| formula | space group | system | theory | remark | result |
|---|---|---|---|---|---|
| isolated neutral S–Zr atom pair | - | lowest-energy state found, with respect to the isolated atoms | scalar-relativistic CCSD(T) | not checked against measurements | pair interaction energy at an interatomic distance of 0.5 Å 1215.3 eV; pair interaction energy at an interatomic distance of 0.6 Å 692.9 eV; pair interaction energy at an interatomic distance of 0.7 Å 430.4 eV; pair interaction energy at an interatomic distance of 0.8 Å 279.6 eV; pair interaction energy at an interatomic distance of 0.9 Å 182.5 eV; pair interaction energy at an interatomic distance of 1 Å 118.0 eV |
| polar orthorhombic HfO2 (space group 29) with cation-site La at 12.5% and compensating O vacancies on 3.12% of the O sublattice | - | at zero stress, single quasirandom Hf28La4O62 supercell without domain walls, tensor axes: 1 long axis, 3 along P (P = 0 in fluorite) | LDA | not checked against measurements; the polar phase is strongly distorted | stiffness matrix element C11 340 GPa; stiffness matrix element C22 373 GPa; stiffness matrix element C33 377 GPa; stiffness matrix element C23 145 GPa; stiffness matrix element C13 141 GPa; stiffness matrix element C12 137 GPa |
| α-quartz silicon dioxide | #154 | native Si interstitial (Si(i)), spin state with total moment 1 μB for defect charge +3 and 0 μB for defect charge +2 | HSE06 | one charge is never the lowest (negative U); an unsure charge correction; such barriers missed their lab check, and real ones can be far lower | classical barrier for hole capture at charge state +2 (configuration-coordinate diagram) 0.02 eV; Marcus hole-capture barrier, q = +2 0.01 eV |
| the reaction CH3I* → CH3* + I* on Si-terminated IrSi(011) (axes b < a < c) | - | - | r²SCAN+rVV10//rev-vdW-DF2 | the same calculation in rev-vdW-DF2 missed its lab check | activation energy (E_a) relative to the adsorbed reactant state 0.46 eV; E_TS − E(gas-phase reactant) -0.25 eV |
| TaCp adsorbed on Al-terminated Al3Ta(110) | - | - | rev-vdW-DF2 | this method missed its lab check | formation energy w.r.t. Ta(s) + CH4(g) + H2(g) 5.01 eV |
| Hf(NEtMe)4 adsorbed on bare α-MoO3(010) | - | coverage 0.77 × 10¹⁴ cm⁻², molecular state | r²SCAN+rVV10 | the gap nearly closes, so it's sensitive to the cell and method | shortest bond length between an Hf atom of the adsorbate and an O atom of the surface 2.25 Å; largest-magnitude change in Hf-N bond length on adsorption (signed) 0.114 Å; largest-magnitude change in C-H bond length on adsorption (signed) -0.014 Å; largest-magnitude change in C-N bond length on adsorption (signed) 0.012 Å |
| orthorhombic LaMg2Ni | #63 | relaxed using the r2SCAN functional, a the shortest axis and b the longest | LAK | - | ⟨v_F⟩ 4.15 ×10⁵ m/s |
| stepped H-covered Si(001)-(2×1) with SB steps of the rebonded type | - | reaction AsH3(g) + H* → AsH2* + H2(g) (exchange with a surface group; the two bonds swap partners) at a surface Si atom that is rebonded to a step, surface cell area 4.73 nm² | rev-vdW-DF2//r²SCAN+rVV10 | not checked against measurements | reactant adsorption energy (negative if bound) -0.24 eV; reaction energy from separated reactants to separated products -0.43 eV; product-complex energy relative to the separated reactants (products adsorbed, not yet desorbed) -0.48 eV; desorption energy E_des (gaseous product) 0.04 eV |
| the reaction CH3CH(CH2)NC(CH3)NC(CH2)CH2* → CH3C(N)NC(CH2)CH2* + CH3CHCH2* on Cu(111) | - | - | r²SCAN+rVV10//rev-vdW-DF2 | the same calculation in rev-vdW-DF2 missed its lab check | activation energy (E_a) relative to the adsorbed reactant state 1.28 eV |
| 4-atom ruthenium nucleus on the surface of monolayer WSe2 | - | lowest-energy isomer identified, without surface reaction | r²SCAN+rVV10 | this method missed its lab check | energy gain per atom on clustering of isolated adatoms (positive if clustering is favorable) 1.24 eV; dissociation energy for loss of one atom as an isolated adatom 2.45 eV; energy per metal atom referenced to the bulk phase of the metal 3.27 eV; per-atom atomisation energy of the adsorbed cluster into gas-phase atoms, leaving the clean slab 3.40 eV |
| a-In–Ga–Zn–O with cation ratio In:Ga:Zn = 1:4:1 | - | O atom (bonded to 2 Ga and 1 Zn; 2.73 Å from the defect) at interstitial H (charge -1; as H on metal; nearest metals Ga at 1.5 Å, Zn at 1.7 Å, Ga at 2.9 Å, Ga at 3.3 Å and Ga at 3.4 Å) | LAK on r²SCAN geometries | such values missed their lab check; a learned potential made the glass; usually not the lowest form at this charge | C_Q(¹⁷O) 4.55 MHz |
| clean molybdenum (110) surface | - | reaction [C2H5S]* + MoCl5 → Cl* + [C2H5S]MoCl4 at a full inhibitor layer of ethanethiol (bound by EtSH → C2H5S* + ½ H2; 5.9 per nm²), lateral cell area 1.54 nm², under 10 Pa of gas | transition-state theory on rev-vdW-DF2//r²SCAN+rVV10 | not checked against measurements; each molecule is taken to wait as the bound ion; from a constrained structure, not a true saddle; the adsorbed precursor is ionized, so this holds only at about one per cell; the products lie above the transition state; the top may be a constrained point on the way into the layer; with estimated vibrations | activation energy for reaction out of the adsorbed state from the Arrhenius equation at 400 °C 1.62 eV; log10 of the rate constant from the adsorbed state in s⁻¹ at 400 °C 0.2 |
| Si(OEt)4 adsorbed on amorphous Si3N4 with 4.3 NH2 and 4.3 NH per nm² | - | coverage 0.86 per nm², intact | rev-vdW-DF2//r²SCAN+rVV10 | not checked against measurements; one small patch, and a learned potential made the glass; the surface is metastable, as it has a lower form | adsorbate binding energy E_b (more negative = stronger binding) -0.84 eV |
| isolated neutral Si–Rb atom pair | - | different orbitals for different spins, lowest state found | scalar-relativistic r²SCAN | - | excess of α over β electrons at an interatomic distance of 1.1 Å 1; excess of α over β electrons at an interatomic distance of 1.2 Å 1; excess of α over β electrons at an interatomic distance of 1.3 Å 1; excess of α over β electrons at an interatomic distance of 1.4 Å 1; excess of α over β electrons at an interatomic distance of 1.5 Å 1; excess of α over β electrons at an interatomic distance of 1.6 Å 1 |
| otherwise hydrogen-terminated Ge(110) surface | - | reaction SiHCl3(g) → SiHCl2* + Cl* (dissociative adsorption) at two bonded surface atoms (bare Ge and bare Ge), surface cell area 1.36 nm² | HSE06-D3(BJ)//r²SCAN+rVV10 | r2SCAN+rVV10 missed its lab check on barriers | E_a (relative to the adsorbed state) 0.48 eV; energy of the transition state above the separated reactants -0.05 eV; reverse reaction barrier 1.79 eV; overall reaction barrier, maximum energy rise from any state to a subsequent state 0.48 eV |
| electron-impact ion-pair formation from gas-phase PtF4 giving PtF3⁺ and F⁻ | - | - | r²SCAN-D4//ωB97X-D3(BJ) | not checked against measurements; a ground state's spin is unsure | thermochemical threshold E_th(0 K) 11.46 eV |
| gaseous Fe(CO)2(NO) | - | name: dicarbonyl(nitrosyl)iron | B2GP-PLYP-D3(BJ)//ωB97X-D3(BJ) | not checked against measurements | IP_vert 7.72 eV; first adiabatic ionization energy 7.19 eV; electron affinity at the fixed neutral geometry 1.43 eV |
| perovskite SrTiO3 with 1 Mg for Ti and 2 Ta for Ti in 8 formula units | - | lowest arrangement found, stress-free, space group P1 | r²SCAN+rVV10 | not checked against measurements; its symmetry isn't settled | O character of the VBM 0.96; normalised weight w_Ti at the conduction band edge 0.95 |
| a-In–Ga–Zn–O with cation ratio In:Ga:Zn = 1:1:2 | - | O atom (bonded to 2 In and 2 Zn at 1.94 to 2.13 Å), defect-free, melt-quenched sample 6 | r2SCAN | such values missed their lab check; a learned potential made the glass | C_Q(¹⁷O) 2.09 MHz; EFG asymmetry parameter η 0.48 |
| low-density non-crystalline InGaZnO4 (mass density 5.24 g/cm³) | - | Ga atom (bonded to 4 O at 1.81 to 1.85 Å) (the lower in coupling of 2 such), defect-free, melt-quenched sample 8 | LAK on r²SCAN geometries | such values missed their lab check; a learned potential made the glass | C_Q (e²qQ/h) of ⁷¹Ga -7.6 MHz |
| non-crystalline HfO2 on top of a single MoS2 monolayer | - | O atom (bonded to 4 Hf at 2.09 to 2.71 Å; 2.7 Å from the defect's centre; 3.4 Å into the amorphous HfO2 from the interface) at an O dangling bond (backed by one Hf) (charge -1; 2.0 Å into the amorphous HfO2 from the interface) in a stack | HSE06 ΔSCF on HSE06+D3(BJ) geometries | atoms' shifts narrowly missed their lab check; one small model of the interface | ΔE_B(O 1s) relative to the same atom in the defect-free system -0.25 eV |
| Pca2_1 HfO2 (001) slab in vacuum (3 cation layers) | - | polar c axis, OH⁻ groups added to the positive face and H⁺ ions to the negative face, 1 of each per 26 Å² surface cell | r²SCAN+rVV10 | not checked against measurements; sensitive to the arrangement of H; the k-mesh can miss a band edge | IP of the P+ surface 6.15 eV; ionization potential (IP) of the negative polar face 6.39 eV; electron affinity (EA) on the face with positive polarisation charge 2.42 eV; electron affinity (negative polarization face) 2.66 eV; computed bandgap energy (counting any surface states) 3.73 eV |
| interstitial H in amorphous In-Ga-Zn oxide (In:Ga:Zn = 5:1:6) | - | mean over O sites bonded to 2 In + 2 Zn | r2SCAN | a learned potential made the glass; not checked against measurements | energy offset from the mean O site, q = +1 -0.02 eV |
| TiN | Fm-3m | interstitial Ag | optB86b-vdW on r²SCAN geometries | not checked against measurements | E_sol(Ag) vs. bulk Ag 12.42 eV |